formula & space group & system & functional & remark & result \\
\hline
otherwise H-saturated Si(001)(2×1) containing rebonded SB steps & - & reaction CH3* + H* → CH4(g) (recombinative desorption) at two neighbouring rebonded atoms at a step's foot (Si-CH3 and Ge-H), 4.73 nm² surface cell & transition-state theory on RPBE//r2SCAN+rVV10 & r2SCAN+rVV10 missed its lab check on barriers; a state with two lone dangling bonds may have a lower, spin-polarized form & log₁₀ of the first-order rate constant for barrier crossing at 400 °C, in s⁻¹ -5.2; log₁₀ of the first-order rate constant for barrier crossing at 600 °C, in s⁻¹ -0.9; log₁₀ of the first-order rate constant for barrier crossing at 800 °C, in s⁻¹ 1.8; log₁₀ of the first-order rate constant for barrier crossing at 1000 °C, in s⁻¹ 3.6 \\
Nb in place of one Al atom 2.2 Å below the Al/Rh-terminated RhAl(110) surface & - & - & rev-vdW-DF2 & this method missed its lab check on pure metals & energy to replace one aluminum atom with niobium using the elemental solids as reservoirs 1.31 eV; seg. energy (ref. like site at depth 4.3 Å, negative favors this site) -0.48 eV \\
corundum (alumina) & - & H substitutional on O, charge state -2, 1 unpaired electron, off-center H, resembling a vacancy-interstitial pair, phonon-carrier scattering neglected, defect concentration 1×10²⁰ cm⁻³ & r2SCAN + T-matrix and Boltzmann transport & this method missed its lab check on dopants that give free carriers; the defect's scattering is probably a little low; leaves out scattering by the defect's spin or reorientation & lattice thermal conductivity perpendicular to the c axis at 300 K 25.5 W/(m K); c-axis lattice thermal conductivity κL at 300 K 25.3 W/(m K) \\
amorphous In-Ga oxide (In:Ga = 1:5) & - & O atom (bonded to 3 Ga at 1.82 to 1.90 Å) (the higher in coupling of 2 such), defect-free, quenched sample 4 & LAK on r2SCAN geometries & such values missed their lab check; a learned potential made the glass & ¹⁷O quadrupole coupling constant (C_Q) 4.60 MHz \\
ordered Hf0.5Zr0.5O2 & No. 7 & defect pair of a Sr substitutional on Hf and a Ta substitutional on Hf, polar orthorhombic phase, Hf and Zr in alternate (001) planes, charge -2, spin 1/2, about C1 symmetry, nucleus: Sr with 8 O at 2.26 to 3.08 Å, part of the defect, 3.52 Å from the atom with the most spin & HSE06 & the isotropic part lacks core polarization & smallest-magnitude principal value of the ⁸⁷Sr hyperfine tensor 0.07 MHz; ⁸⁷Sr principal hyperfine coupling constant of intermediate magnitude 0.24 MHz; ⁸⁷Sr principal hyperfine coupling constant of largest magnitude 0.25 MHz \\
amorphous gallium-zinc oxide (2:1 Ga:Zn) & - & O atom (bonded to 1 Ga and 3 Zn; 3.51 Å from the defect) at an O vacancy (charge 0; the missing O was bonded to 2 Ga and 1 Zn; nearest metals Ga at 1.5 Å, Ga at 1.5 Å, Zn at 2.3 Å, Ga at 2.9 Å and Ga at 3.3 Å) & r2SCAN & such values missed their lab check; a learned potential made the glass & ¹⁷O quadrupole coupling constant (C_Q) 2.75 MHz; ηQ 0.88 \\
insertion RuCl4(g) + SiH2(g) → Ru(SiH2Cl)Cl3(g) & - & - & collision theory for hard spheres 5 Å across & not checked against measurements; no saddle was found, and the real rate may be far lower; one step's saddle wasn't found in DFT; needs a change of spin, so may be far slower; may be far slower at low pressure & decadic logarithm of an upper limit on the high-pressure rate constant k∞ (cm³ molecule⁻¹ s⁻¹) on the triplet potential energy surface at 100 °C -9.4; decadic logarithm of an upper limit on the high-pressure rate constant k∞ (cm³ molecule⁻¹ s⁻¹) on the triplet potential energy surface at 200 °C -9.3; decadic logarithm of an upper limit on the high-pressure rate constant k∞ (cm³ molecule⁻¹ s⁻¹) on the triplet potential energy surface at 300 °C -9.3; decadic logarithm of an upper limit on the high-pressure rate constant k∞ (cm³ molecule⁻¹ s⁻¹) on the triplet potential energy surface at 400 °C -9.2 \\
aqueous TaO(OH)2-OTaO(OH)2 + HF reaction (Ta–O cleavage, Ta2O5 cluster model) & - & 6 additional explicit waters, etchant concentration 1 mol/L, via initial coordination of the entering group to the metal & ωB97M-V/C-PCM//B3LYP-D4 & this method missed its lab check; the change with temperature is unreliable; the metal has fewer neighbors than in many solids, so may react far more easily than its film; the metal may hold too few waters; ωB97M-V's barriers on metals are below measured ones; forms with a further bridge, which can be much lower, were left out & log10 of the Eyring rate constant per bond (s⁻¹) at 80 °C and 1 M etchant 1.6 \\
fcc nickel & - & Cr–vacancy pair, ground-state configuration along the migration path & RPBE & a rival form or path lies close; this method missed its lab check & lowest principal value of the force dipole tensor (positive when it dilates the crystal) -3.7 eV; intermediate eigenvalue of the elastic dipole tensor (positive for lattice expansion) -2.7 eV; maximum eigenvalue of the elastic dipole tensor Pij (positive = expansive) -2.3 eV \\
tetragonal PbTiO3 & P4mm & Au on Ti's site & r2SCAN with HSE06 band edges & spin-orbit coupling matters here, and is left out; less sure for a partly filled d or f shell; a charge may not be stable; the host's gap is unsure & transition level ε(1+/0) measured from the VBM 0.34 eV; transition level ε(1+/0) measured down from the CBM 2.72 eV; transition level ε(0/1-) measured from the VBM 0.43 eV; transition level ε(0/1-) measured down from the CBM 2.62 eV \\
wurtzite zinc oxide & - & defect pair of a N substitutional on O and a Li interstitial, charge +1, spin 1/2, about Cs symmetry, nucleus: Zn with 3 O at 1.97 to 2.00 Å and 1 N at 1.98 Å, 1.98 Å from the atom with the most spin & DD-PBE0 on HSE06 geometries & - & eQV_zz/h (⁶⁷Zn) 10.5 MHz; Voronoi spin population of the atom 0.025 electrons \\
O vacancy near the interface between amorphous HfO2 and monolayer WSe2, HfO2 on top & - & 4-coordinated site (all Hf) in amorphous HfO2, 5.2 Å away from interface 1 & HSE06+D3(BJ) & one site in one model; a metastable level; this method missed its lab check & CTL (+1/0) referenced to the VBM of single-layer WSe2 1.16 eV; (+1/0) transition level below the conduction band minimum of monolayer WSe2 0.59 eV; thermodynamic transition level ε(+1/0) relative to the valence band maximum of amorphous HfO2 3.50 eV; (+1/0) charge transition level below the CBM of amorphous HfO2 2.05 eV \\
amorphous HfAl2O5 network & - & reaction Hf-O + NH3 → Hf-NH2 + H-O of one molecule with one Hf-O bond, single 3.89 Å bond chosen for low ETS, 6 O around the attacked Hf, 1 Al and 2 Hf around the leaving O, whose other bonds make 64°, 67° and 134° with this one & PBE0-D3(BJ) on r2SCAN+rVV10 geometries & barely checked against measurements; a learned potential made the glass; other bonds change too; probably about 0.2 eV too low, to judge by coupled cluster on molecules; the search is unsure in glasses with a metal; the attacked bond doesn't fully break; a higher saddle may lie on the way; counted from a lower form of the glass & TS energy (relative to the isolated molecule and bare glass) -0.06 eV \\
cubic copper (Cu) & No. 225 & substitutional Ti-F pair (both on Cu sites), supercell, N_sites = 108 & RPBE on rescaled r2SCAN geometries & the same calculation in r2SCAN missed its lab check on indium's pairs in Cu and Ag & binding energy Eb in the most energetically favorable arrangement identified (positive values indicate attraction) 0.793 eV \\
WC & P-6m2 & WC-type structure, in shear on (0001) along [2-1-10], other stresses relaxed & r2SCAN & - & strain normal to the shear plane at 1.4% shear strain 0.0 %; strain normal to the shear plane at 3.5% shear strain 0.0 %; strain normal to the shear plane at 7% shear strain 0.2 %; strain normal to the shear plane at 10.5% shear strain 0.4 %; strain normal to the shear plane at 14% shear strain 0.7 % \\
beta-silicon nitride & No. 176 & vanadium substitutional on Si, charge 0, spin 1/2, about Cs symmetry, nucleus: V with 4 N at 1.84 to 1.87 Å, part of the defect and with the most spin & PBEsol on HSE06 geometries & - & Voronoi spin population of the atom 0.905 electrons \\